DFT results

diamond-cubic Ge, substitutional Sn dopant adjacent to the H interstitial, at the experimental lattice parameters, charge state -1 | DFT (r2SCAN) (remark: such values missed their lab check; one k-point can split like atoms by about 0.3 eV) | initial-state Ge 2p binding-energy shift from the perfect crystal (one atom 0.6 Å from the defect's centre) -0.70 eV | initial-state Ge 2p binding-energy shift from the perfect crystal (mean over 3 atoms 2.5 Å from the defect's centre) -0.39 eV | initial-state Ge 2p binding-energy shift from the perfect crystal (mean over 3 atoms 4.0 Å from the defect's centre) -0.28 eV | initial-state Ge 2p binding-energy shift from the perfect crystal (mean over 3 atoms 4.1 Å from the defect's centre) -0.42 eV | initial-state Ge 2p binding-energy shift from the perfect crystal (mean over 3 atoms 4.6 Å from the defect's centre) -0.16 eV | initial-state Ge 2p binding-energy shift from the perfect crystal (one atom 4.8 Å from the defect's centre) -0.20 eV
hexagonal GeO$_{2}$, vacant Ge site adjacent to the H interstitial, net charge -1 e | DFT (r2SCAN) (remark: such values missed their lab check) | initial-state Ge 2p binding-energy shift from the perfect crystal (one atom 3.2 Å from the defect's centre, the higher in value of 2 sorts there) -0.19 eV | initial-state O 1s binding-energy shift from the perfect crystal (one atom 3.2 Å from the defect's centre, the 3rd highest in value of 3 sorts there) -0.98 eV | initial-state O 1s binding-energy shift from the perfect crystal (one atom 3.2 Å from the defect's centre, the 2nd highest in value of 3 sorts there) -0.59 eV | initial-state O 1s binding-energy shift from the perfect crystal (one atom 3.2 Å from the defect's centre, the highest in value of 3 sorts there) -0.49 eV | initial-state O 1s binding-energy shift from the perfect crystal (one atom 3.3 Å from the defect's centre) -0.57 eV | initial-state Ge 2p binding-energy shift from the perfect crystal (one atom 3.4 Å from the defect's centre) -1.03 eV
zincblende Si$_{0.5}$Ge$_{0.5}$, Si interstitial, atomically ordered alloy, defect with charge q = +2 | DFT (r2SCAN) (remark: such values missed their lab check; one k-point can split like atoms by about 0.3 eV) | initial-state Ge 2p binding-energy shift from the perfect crystal (mean over 6 atoms 2.9 Å from the defect's centre) 0.85 eV